DFT results

Compound & Space group & Theory & Formation energy [eV per atom] \\
\hline
Al1 Re1 Si1 & I4mm & DFT (r2SCAN) & -0.51 \\
La2Sc2O5 & Imma & DFT (r2SCAN) & -3.46 \\
B2 Na3 Pt7 & R$\bar{3}$m & DFT (r2SCAN) & -0.45 \\
N4 Sc1 Zr3 & Pm$\bar{3}$m & DFT (r2SCAN) & -2.03 \\